Relaxed structures from a DFT study of a regular Hf atom (as a self-trapping site) near the interface of amorphous HfO2 on amorphous In3GaZn2O8

They can include metastable forms and reference structures, such as a clean host or a free molecule. Learned potentials proposed many of the starting structures, and made any amorphous part.

A periodic cell (10 Ga, 40 Hf, 30 In, 160 O and 20 Zn atoms), relaxed in r2SCAN:
260
Lattice="11 0 0 0 11 0 0 0 26.6804" pbc="T T T"
O 4.352 5.687 0.341
In 1.738 9.229 0.304
O 5.088 10.938 0.487
Ga 0.827 4.056 0.739
O 3.487 8.214 0.727
In 9.61 1.804 0.949
O 10.482 5.343 0.872
Zn 5.072 1.814 1.07
O 0.429 7.72 1.113
O 6.983 5.248 1.42
Zn 6.906 7.346 1.433
O 8.857 7.304 1.549
O 7.428 9.627 1.48
In 9.63 9.348 1.81
O 0.543 2.585 1.871
O 0.713 10.156 1.918
O 1.928 4.998 2.007
In 4.856 9.467 1.979
In 1.826 0.931 2.104
In 3.668 6.446 2.128
In 8.873 5.236 2.318
Zn 7.251 0.348 2.373
O 3.549 2.137 2.371
Ga 0.752 6.429 2.424
O 9.256 0.367 2.466
O 6.38 2.2 2.526
Zn 5.929 4.067 2.496
O 9.11 3.168 2.719
O 5.397 7.562 2.753
O 3.142 10.378 2.954
Zn 3.021 3.737 3.342
O 2.139 7.292 3.317
O 4.582 4.971 3.492
O 5.798 10.635 3.557
O 10.523 5.841 3.655
Zn 4.321 0.873 3.758
In 1.582 9.204 3.785
Zn 7.761 2.406 3.941
In 10.959 3.413 3.941
O 10.297 9.034 3.892
O 0.722 1.278 4.18
O 7.885 5.601 4.205
In 9.997 0.092 4.514
In 5.783 6.554 4.659
In 9.264 7.34 4.695
O 8.037 0.654 4.905
O 1.845 3.788 4.88
O 7.297 8.046 4.919
In 6.669 9.902 5.348
O 3.565 1.405 5.396
O 7.046 3.075 5.63
O 9.781 3.67 5.63
O 3.896 6.876 5.749
Ga 8.076 4.639 5.827
O 1.914 9.149 5.845
In 1.588 1.472 6.139
In 2.616 5.248 6.194
O 6.312 5.454 6.346
O 4.776 9.71 6.397
O 10.787 0.12 6.493
O 9.906 8.005 6.56
Ga 3.439 8.419 6.617
Ga 4.268 0.45 6.802
Zn 5.478 3.57 6.806
In 7.653 1.429 6.895
Zn 0.342 9.229 6.957
O 7.526 10.363 7.206
O 5.591 1.565 7.393
O 8.802 5.372 7.421
O 1.003 5.602 7.417
O 3.783 4.147 7.474
In 10.56 4.05 7.634
O 2.743 0.475 7.813
O 0.859 2.375 7.924
Ga 9.129 7.122 7.923
O 9.088 2.335 8.047
Zn 6.461 6.053 8.13
O 2.996 8.116 8.449
In 10.369 0.615 8.513
O 6.354 4.068 8.757
O 7.532 7.604 8.755
O 0.558 9.772 8.877
Zn 1.386 6.703 8.957
In 7.043 9.724 9.085
Zn 2.163 2.105 9.327
O 10.381 7.043 9.286
Zn 5.414 1.335 9.368
In 2.667 10.033 9.373
In 4.358 4.489 9.482
O 4.911 10.409 9.621
O 7.279 1.167 9.711
In 8.036 3.315 9.663
O 5.318 6.442 9.736
O 9.097 10.022 9.719
O 10.028 4.277 9.797
O 4.031 2.494 9.914
O 2.684 5.646 10.164
Ga 10.539 8.799 10.252
O 10.425 1.24 10.478
In 3.698 7.448 10.564
O 2.327 0.561 10.714
O 1.31 7.873 10.746
Ga 9.754 5.933 10.779
In 6.958 7.129 11.009
O 7.935 5.295 11.089
In 8.555 0.524 11.219
O 1.662 3.049 11.167
O 6.633 9.173 11.172
O 9.138 7.668 11.35
In 10.617 3.065 11.547
Ga 5.109 10.175 11.568
O 3.488 9.184 11.682
Zn 0.762 0.397 11.77
O 8.499 2.686 11.754
In 3.577 1.98 11.931
In 2.068 4.883 12.036
O 10.842 9.7 12.043
O 4.058 4.094 12.174
O 10.792 5.245 12.221
O 5.454 0.933 12.265
O 5.223 6.854 12.463
Zn 7.717 4.133 12.615
In 1.425 8.408 12.762
O 10.857 1.529 13.096
In 9.143 8.797 13.11
O 8.152 10.745 13.078
Ga 4.921 5.237 13.269
O 2.227 6.504 13.46
O 2.627 1.034 13.557
O 5.229 9.905 13.703
O 1.267 3.966 13.944
O 6.452 4.384 13.882
O 10.725 7.637 13.945
Zn 5.778 8.068 13.91
O 7.638 7.72 13.985
Hf 6.386 0.459 14.209
Zn 3.404 10.405 14.243
Hf 0.163 5.723 14.291
Zn 9.768 0.723 14.558
Hf 1.198 2.088 14.626
O 2.274 8.818 14.714
O 4.229 5.312 15.02
O 5.219 1.982 15.079
O 9.401 5.222 15.121
O 0.493 0.007 15.367
O 8.097 0.513 15.398
Hf 3.079 6.997 15.409
O 10.39 2.462 15.525
Zn 8.032 6.665 15.484
O 4.85 7.988 15.647
Hf 5.742 3.949 15.798
O 1.335 6.031 15.984
O 2.436 2.377 16.22
O 3.205 10.766 16.23
O 5.905 10.819 16.214
O 7.421 2.84 16.4
Hf 9.242 3.731 16.52
O 6.759 5.518 16.464
Hf 1.487 9.864 16.566
Hf 4.372 1.263 16.855
O 7.528 7.965 17.011
O 10.033 7.255 17.106
Hf 5.731 8.95 17.183
Hf 7.748 0.887 17.316
O 4.598 3.43 17.364
O 2.58 7.836 17.364
O 10.914 8.421 17.405
O 0.137 4.179 17.574
O 9.414 10.673 17.685
Hf 2.013 3.309 17.906
Hf 0.866 6.506 17.938
O 8.695 4.802 18.146
O 9.246 2.128 18.177
O 5.927 1.288 18.334
Hf 8.941 8.764 18.344
Hf 7.031 6.05 18.398
O 1.28 10.684 18.42
O 5.303 7.411 18.474
O 4.455 9.923 18.547
O 7.186 9.997 18.542
O 3.343 1.867 18.675
O 2.232 5.139 18.809
O 0.865 2.146 19.082
Hf 10.478 0.55 19.203
Hf 10.077 3.704 19.448
O 5.974 4.797 19.365
Hf 3.63 8.152 19.436
Hf 5.212 2.994 19.487
O 10.712 5.855 19.597
O 8.294 7.213 19.55
O 1.494 7.652 19.73
O 10.032 9.428 19.956
Hf 2.494 0.653 20.095
Hf 5.889 10.699 20.061
O 6.813 2.426 20.51
O 4.499 1.035 20.733
O 9.817 1.933 20.66
O 8.682 4.495 20.678
O 3.612 6.581 20.736
O 2.684 9.687 20.733
Hf 1.54 5.715 20.777
O 5.07 9.036 20.927
O 0.608 0.158 20.977
O 0.485 3.948 21.063
O 4.245 3.687 21.155
Hf 9.289 6.326 21.183
Hf 0.674 9.057 21.218
O 7.334 10.637 21.387
O 2.269 1.887 21.716
O 0.118 6.949 21.918
Hf 7.505 3.462 22.004
Hf 0.274 2.083 22.113
O 8.041 7.593 22.125
Hf 4.417 5.479 22.279
O 6.421 5.177 22.386
O 2.264 5.594 22.627
Hf 3.899 9.101 22.631
Hf 4.133 2.129 22.669
Hf 8.199 9.512 22.687
O 1.959 8.541 22.826
O 10.224 9.379 22.782
O 4.175 0.007 23.109
O 8.863 5.319 23.053
O 6.189 2.331 23.222
O 8.935 2.565 23.238
O 4.822 7.343 23.289
O 4.05 4.019 23.646
O 0.593 0.638 23.723
O 0.456 3.216 23.804
Hf 7.259 6.567 23.83
Hf 1.355 6.867 23.897
O 8.629 10.899 24.236
O 7.261 8.632 24.271
Hf 9.748 4.165 24.539
O 3.211 1.811 24.554
Hf 7.524 1.664 24.664
Hf 10.504 10.211 24.718
O 6.132 0.161 24.895
O 10.927 5.875 24.9
O 3.764 9.159 24.851
O 5.753 5.751 25.001
O 2.806 6.285 25.091
O 0.592 8.473 25.25
Hf 4.12 0.087 25.267
Hf 1.179 1.845 25.29
O 8.026 3.495 25.421
O 8.41 6.238 25.472
Hf 3.865 4.267 25.62
Hf 4.499 7.346 25.628
Hf 7.267 9.879 26.103
O 10.841 0.518 26.204
O 10.585 3.072 26.163
O 9.279 9.118 26.204
O 5.298 3.076 26.322
O 2.153 3.488 26.268
Zn 6.75 4.622 26.311
Hf 10.026 7.083 26.365
O 2.382 0.27 26.477
O 7.93 0.945 26.603
O 6.065 8.24 26.556

A periodic cell (20 Ga, 80 Hf, 60 In, 320 O and 40 Zn atoms, charge +2), relaxed in HSE06:
520
Lattice="11 11 0 -11 11 0 0 0 26.6804" pbc="T T T"
O 4.37 5.779 0.342
In 1.723 9.245 0.286
O 4.333 16.78 0.338
In 1.716 20.245 0.271
O -5.939 11.016 0.529
O 5.051 11.02 0.534
O -7.529 8.283 0.727
O 3.485 8.288 0.732
Ga 0.836 15.072 0.748
Ga 0.827 4.079 0.754
O -0.498 5.392 0.921
O -0.483 16.394 0.915
In -1.361 1.822 0.956
In -1.356 12.824 0.952
O 0.409 7.783 1.12
Zn -5.929 12.875 1.106
Zn 5.067 12.883 1.098
O 0.408 18.787 1.125
O -3.969 5.307 1.433
Zn -4.095 7.398 1.433
Zn 6.906 7.393 1.426
O -3.97 16.307 1.426
O -3.555 9.668 1.478
O 7.434 9.672 1.475
O -2.141 7.358 1.577
O -2.14 18.354 1.573
In -1.372 9.4 1.802
In -1.386 20.397 1.794
O 0.599 2.593 1.913
O 0.712 10.205 1.924
In -9.101 11.944 1.944
O 0.597 13.589 1.904
O 0.699 21.215 1.905
O 1.942 5.068 1.963
In -6.153 9.517 1.964
In 4.851 9.519 1.97
In 1.895 11.941 1.951
O 1.94 16.053 1.976
In 3.667 6.527 2.111
In 3.657 17.523 2.118
Zn -3.777 11.41 2.301
Zn 7.218 11.413 2.304
In -2.104 16.274 2.339
In -2.103 5.274 2.357
Ga 0.739 6.464 2.406
O -7.439 13.153 2.429
O 3.557 13.157 2.421
Zn -5.069 15.131 2.438
Zn 5.932 15.132 2.444
Ga 0.733 17.453 2.398
O -1.753 11.413 2.479
O 9.237 11.413 2.482
O -4.555 13.284 2.506
O 6.431 13.28 2.522
O -1.83 3.212 2.772
O -5.624 7.627 2.763
O 5.386 7.628 2.77
O -1.826 14.217 2.764
O -7.887 10.41 2.927
O 3.115 10.409 2.951
Zn 3.023 3.818 3.263
O 2.128 7.353 3.278
Zn 3.023 14.813 3.282
O 2.112 18.35 3.276
O 4.604 5.038 3.451
O -5.23 10.709 3.547
O 4.602 16.036 3.453
O 5.773 10.702 3.557
O -0.504 5.983 3.658
In 1.555 9.24 3.744
O -0.498 16.949 3.657
In 1.53 20.247 3.693
Zn -6.785 11.85 3.84
Zn 4.231 11.866 3.821
O -0.721 9.11 3.905
Zn -3.227 13.435 3.949
O -0.75 20.097 3.883
In 0.001 3.358 3.992
Zn 7.766 13.445 3.964
In -0.006 14.394 3.986
O -3.102 5.641 4.241
O -3.096 16.641 4.23
O 0.654 1.29 4.301
O 0.656 12.318 4.302
In -1.045 11.134 4.518
In 9.938 11.119 4.516
In -5.237 6.591 4.657
In 5.767 6.58 4.66
In -1.768 7.402 4.665
In -1.766 18.387 4.665
O 1.849 3.983 4.756
O 1.85 14.964 4.782
O -3.726 8.107 4.863
O 7.273 8.091 4.903
O -2.982 11.678 4.927
O 8.003 11.679 4.939
In -4.373 9.944 5.316
In 6.623 9.933 5.324
O -7.53 12.327 5.498
O 3.467 12.346 5.471
O -1.189 3.707 5.635
O -1.195 14.692 5.645
O 3.852 6.895 5.735
O -9.156 9.302 5.74
O -3.924 14.089 5.658
O 7.071 14.111 5.675
O 3.825 17.914 5.678
Ga -2.905 4.67 5.849
O 1.859 9.191 5.808
Ga -2.906 15.653 5.832
In 2.611 5.247 6.204
In -9.475 12.136 6.236
In 1.524 12.241 6.236
In 2.588 16.279 6.208
O -4.682 5.531 6.346
O -6.263 9.713 6.328
O 4.732 9.716 6.35
O -4.688 16.477 6.325
Ga -7.654 8.476 6.516
O -0.315 11.049 6.531
O 10.649 11.026 6.521
O -1.087 18.919 6.54
O -1.124 7.931 6.553
Ga 3.384 8.443 6.594
Zn -5.501 14.578 6.828
Ga -6.75 11.41 6.904
Ga 4.248 11.432 6.868
In -3.367 12.434 6.925
In 7.61 12.43 6.929
Zn 5.504 14.619 6.853
Zn 0.289 9.18 6.965
Zn 0.32 20.169 6.97
O -3.543 10.372 7.184
O 7.417 10.373 7.207
O -5.428 12.568 7.384
O 5.555 12.59 7.385
O -2.211 16.326 7.444
O 3.822 4.213 7.473
O -2.19 5.309 7.461
O 1.028 5.534 7.463
O 3.82 15.262 7.475
O 1.008 16.524 7.475
In -0.413 3.984 7.638
In -0.446 14.994 7.663
O 0.843 2.261 7.902
Ga -1.88 7.054 7.934
O -8.278 11.302 7.899
O 2.725 11.354 7.869
O 0.841 13.294 7.927
Ga -1.839 18.057 7.932
O -1.918 2.308 8.03
O -1.925 13.304 8.068
Zn -4.535 17.006 8.135
Zn -4.645 6.088 8.155
O 2.812 19.119 8.252
O 2.967 8.105 8.409
In 10.303 11.575 8.546
In -0.686 11.576 8.562
O -3.478 7.587 8.734
O 7.548 7.557 8.726
O -4.65 15.041 8.789
O 6.33 15.103 8.782
O 0.523 9.743 8.872
O 0.468 20.763 8.868
Zn 1.412 6.695 8.977
Zn 1.463 17.728 8.967
In 7.016 9.637 9.07
In -3.958 9.718 9.073
O -0.616 7.024 9.281
Zn -8.863 12.945 9.331
O -0.591 18.022 9.292
Zn -5.57 12.335 9.392
Zn 5.41 12.348 9.39
Zn 2.114 13.037 9.375
In 4.333 4.441 9.502
In -8.381 9.811 9.51
In 2.632 9.931 9.46
In 4.31 15.502 9.507
In -2.956 3.358 9.645
O -6.004 10.406 9.55
O 4.98 10.416 9.584
O 5.316 6.385 9.739
O -1.925 10.033 9.715
O 9.015 10.042 9.72
O -3.704 12.19 9.716
O 7.279 12.292 9.717
In -2.979 14.322 9.743
O -0.959 4.243 9.782
O -5.745 6.455 9.802
O -0.993 15.244 9.787
O -7.009 13.452 9.887
O 3.992 13.5 9.892
O 2.687 5.636 10.199
O 2.659 16.656 10.236
Ga -0.512 19.798 10.25
Ga -0.482 8.791 10.261
O -0.604 1.206 10.495
O -0.572 12.215 10.508
In 3.754 7.348 10.675
O 1.31 7.904 10.736
O -8.703 11.469 10.724
O 2.318 11.512 10.733
O 1.332 19.029 10.72
Ga -1.218 5.912 10.77
Ga -1.234 16.907 10.774
In 6.962 7.035 11.012
In -4.014 7.12 10.956
O 1.64 2.994 11.149
O -3.036 5.302 11.055
O -4.339 9.136 11.143
O 6.583 9.052 11.123
In 3.74 18.224 11.077
In -2.46 11.56 11.247
In 8.506 11.57 11.216
O 1.639 14.002 11.182
O -3.024 16.262 11.17
O -1.842 7.659 11.337
O -1.875 18.661 11.305
O -7.428 9.182 11.526
O 3.517 9.16 11.549
Ga 5.134 10.144 11.542
Ga -5.843 10.166 11.51
In -0.384 3.026 11.558
In -0.405 14.048 11.577
O -2.484 2.716 11.743
Zn -10.266 11.366 11.807
Zn 0.759 11.405 11.835
O -2.503 13.693 11.761
In -7.446 12.925 11.915
In 3.571 12.962 11.92
O -0.161 9.687 12.046
O 4.018 4.054 12.125
In 2.049 4.808 12.05
In 2.026 15.814 12.1
O -0.233 20.679 12.065
O -0.198 5.211 12.2
O -5.568 11.907 12.213
O 5.423 11.901 12.223
O 4.054 15.083 12.152
O -0.149 16.244 12.16
O -5.633 6.799 12.505
O 5.221 6.79 12.462
Zn -3.246 4.17 12.61
In 1.366 8.348 12.77
In 1.286 19.321 12.786
Zn -2.991 15.199 12.898
O -2.902 10.705 13.037
O 8.046 10.699 13
O -0.17 1.505 13.12
In -1.865 8.802 13.096
O -0.166 12.539 13.144
In -1.922 19.778 13.066
Ga 4.926 5.142 13.247
O 2.584 17.607 13.172
Ga 4.925 16.185 13.288
O 2.224 6.47 13.425
O -8.381 12.007 13.547
O 2.618 12.042 13.543
O -5.811 9.897 13.671
O 5.216 9.87 13.653
O -4.646 15.168 13.802
O 1.247 3.919 13.936
O -0.297 7.595 13.914
Zn 5.797 8.024 13.924
Zn -5.171 8.097 13.945
O 1.224 14.969 13.938
O 6.462 15.328 13.856
O -0.346 18.5 13.856
O 7.663 7.689 14.025
O -3.32 7.76 14.042
Zn 3.405 10.411 14.249
Hf -4.641 11.44 14.203
Hf 6.374 11.426 14.201
Hf 0.187 5.688 14.294
Zn -7.641 10.37 14.323
O -1.833 15.587 14.408
Hf -0.07 16.587 14.366
O 2.199 19.784 14.642
Hf 1.2 2.021 14.652
O 2.287 8.803 14.656
Zn 9.8 11.702 14.655
Zn -1.218 11.785 14.674
Hf 1.199 13.086 14.667
O 4.268 5.332 15.002
O 4.266 16.298 15.016
O -1.576 5.2 15.111
O -5.799 12.938 15.093
O 5.231 12.97 15.062
Hf 3.082 18.015 15.343
Hf 3.106 6.998 15.393
O -10.506 10.966 15.389
O 0.521 11.008 15.372
O -2.925 11.497 15.377
O 8.09 11.453 15.368
Zn -2.918 6.667 15.508
Zn -2.762 17.728 15.55
O -0.593 2.45 15.565
O -6.152 7.989 15.643
O -0.546 13.472 15.646
O 4.872 7.995 15.655
Hf -5.202 14.911 15.769
Hf 5.773 14.941 15.787
O 1.439 16.923 15.813
O 1.357 6.033 15.966
O -5.123 10.788 16.194
O 3.202 10.779 16.221
O 5.898 10.81 16.194
O -8.565 13.366 16.226
O 2.471 13.411 16.224
O -1.036 16.957 16.248
O -7.873 10.713 16.286
O -3.545 13.826 16.389
O 7.453 13.811 16.368
Hf -1.763 14.87 16.434
O -4.082 16.467 16.391
Hf -1.748 3.732 16.539
O -4.194 5.492 16.457
Hf 1.506 9.856 16.579
Hf -9.634 9.752 16.685
Hf -6.668 12.221 16.85
Hf 4.38 12.278 16.846
O -3.48 7.941 17.041
O 7.634 7.965 17.042
O -0.95 7.276 17.102
Hf -5.272 8.946 17.19
Hf 5.799 8.943 17.188
O 2.444 18.847 17.242
O 2.578 7.846 17.329
Hf -3.243 11.916 17.309
Hf 7.759 11.894 17.297
O -6.383 14.408 17.332
O -0.089 8.414 17.398
O 4.676 14.407 17.361
O -0.224 19.311 17.384
O 0.144 4.213 17.578
O 0.117 15.119 17.6
Hf 0.616 17.427 17.642
O -1.591 10.655 17.669
O 9.45 10.725 17.683
Hf 2.019 3.324 17.899
Hf 0.878 6.514 17.927
Hf 1.99 14.322 17.916
O -1.755 2.155 18.194
O -2.302 4.806 18.16
O -1.758 13.07 18.216
O -2.382 15.652 18.218
Hf -2.066 8.773 18.344
O -5.075 12.28 18.33
O 5.944 12.288 18.329
Hf -1.97 19.824 18.349
Hf -3.977 6.058 18.395
O -5.74 7.402 18.448
O 5.336 7.41 18.447
O 1.287 10.675 18.413
Hf -3.921 17.025 18.353
O -6.549 9.918 18.547
O 4.495 9.903 18.525
O -3.823 9.99 18.541
O 7.209 10.039 18.512
O -9.725 10.714 18.473
O -7.657 12.897 18.683
O 3.359 12.895 18.67
O 2.166 16.191 18.701
O 2.234 5.153 18.807
O 0.866 2.192 19.096
O 0.888 13.115 19.107
Hf -0.52 0.6 19.228
Hf -0.526 11.546 19.195
O -5.04 15.819 19.317
Hf -7.396 8.164 19.439
Hf 3.67 8.153 19.432
Hf -0.966 14.671 19.432
O 5.986 15.799 19.374
Hf -0.916 3.739 19.457
Hf -5.778 14.01 19.46
Hf 5.231 13.994 19.479
O -0.322 16.886 19.506
O -2.652 18.204 19.491
O -0.277 5.884 19.602
O -2.713 7.215 19.557
O 1.521 7.663 19.717
O 1.503 18.738 19.761
O -0.961 9.434 19.953
Hf -5.128 10.698 20.044
Hf 5.896 10.71 20.036
O -0.985 20.515 19.993
Hf -8.508 11.689 20.105
Hf 2.491 11.675 20.076
O 6.817 13.431 20.527
O -4.191 13.455 20.513
Hf 1.521 16.785 20.636
O -1.173 1.981 20.681
O -2.304 4.523 20.705
O 3.622 6.587 20.736
O 2.695 9.7 20.723
O -6.5 12.05 20.735
O 4.503 12.036 20.721
O -1.174 12.926 20.68
O -2.289 15.502 20.733
O 3.615 17.555 20.669
Hf 1.55 5.747 20.772
O -8.305 9.738 20.767
O -5.958 9.031 20.918
O 5.066 9.043 20.914
O -10.382 11.213 20.996
O 0.624 11.171 20.972
O 0.484 14.984 21.014
O 0.492 3.987 21.077
Hf -1.701 17.347 21.14
Hf -1.706 6.356 21.177
Hf 0.687 9.081 21.203
O -6.709 14.707 21.173
O 4.282 14.686 21.166
Hf 0.693 20.086 21.202
O -3.695 10.627 21.388
O 7.324 10.638 21.38
O -8.715 12.934 21.729
O 2.29 12.906 21.709
O 0.129 6.981 21.918
O 0.103 17.988 21.878
Hf -3.517 14.489 22.003
Hf 7.486 14.496 22.003
Hf 0.294 2.128 22.105
O -2.951 7.618 22.137
Hf 0.307 13.141 22.068
O -2.954 18.615 22.102
Hf 4.383 16.494 22.249
Hf 4.417 5.497 22.285
O -4.596 5.212 22.403
O -4.575 16.218 22.396
O 2.244 16.629 22.538
O 2.271 5.63 22.632
Hf -7.11 9.144 22.626
Hf 3.896 9.14 22.614
Hf -2.804 9.536 22.689
Hf 8.21 9.527 22.67
Hf 4.144 13.146 22.663
Hf -6.854 13.153 22.669
O 1.959 8.573 22.826
O -0.779 9.414 22.785
O 1.955 19.564 22.832
O -0.775 20.409 22.8
O -2.143 5.356 23.071
O -6.793 11.041 23.13
O 4.207 11.034 23.123
O -2.13 16.368 23.078
O -2.095 2.616 23.265
O -6.209 7.375 23.28
O 4.799 7.388 23.296
O -4.808 13.36 23.258
O 6.193 13.362 23.255
O -2.103 13.613 23.268
O 4.032 15.045 23.646
O 0.594 0.677 23.727
O 0.594 11.679 23.713
O -6.947 15.045 23.669
O 0.427 3.247 23.828
Hf -3.744 6.589 23.818
O 0.425 14.246 23.803
Hf -3.715 17.593 23.814
Hf 1.35 17.864 23.828
Hf 1.356 6.901 23.887
O 8.62 10.917 24.25
O 7.291 8.65 24.272
O -3.734 8.652 24.283
O -2.378 10.916 24.255
Hf -1.274 15.212 24.545
Hf -1.276 4.215 24.555
O -7.797 12.822 24.567
O 3.204 12.817 24.56
Hf -0.483 10.255 24.694
Hf -3.462 12.705 24.675
Hf 7.536 12.701 24.671
Hf -0.488 21.248 24.7
O -0.07 5.919 24.92
O -7.252 9.209 24.858
O 3.746 9.206 24.855
O -4.859 11.201 24.944
O 6.138 11.198 24.944
O -0.062 16.91 24.912
O -5.249 5.808 25.015
O 5.764 5.812 24.999
O 2.815 17.313 25.046
O 2.811 6.328 25.101
O 0.589 19.506 25.248
Hf 1.173 1.903 25.269
O 0.599 8.52 25.251
Hf -6.867 11.124 25.274
Hf 4.129 11.119 25.275
Hf 1.172 12.906 25.253
O -2.966 3.513 25.465
O -2.585 6.248 25.484
O -2.964 14.516 25.468
O -2.575 17.256 25.49
Hf 3.851 4.347 25.632
Hf -6.51 7.401 25.609
Hf 4.508 7.404 25.604
Hf 3.853 15.348 25.613
Hf -3.703 9.902 26.091
Hf 7.302 9.903 26.085
O -0.145 0.571 26.199
O -0.41 3.125 26.211
O -1.698 9.153 26.218
O -0.143 11.572 26.19
O -0.404 14.124 26.199
O -1.697 20.157 26.222
O 2.16 3.514 26.285
Zn -4.234 4.686 26.311
O 2.162 14.517 26.27
Zn -4.237 15.689 26.304
Hf -0.982 7.115 26.378
O -5.733 14.19 26.413
O 5.27 14.193 26.404
Hf -0.962 18.114 26.365
O -8.615 11.297 26.517
O 2.384 11.295 26.517
O -4.957 8.311 26.574
O 6.055 8.312 26.566
O -3.041 11.972 26.629
O 7.956 11.973 26.627
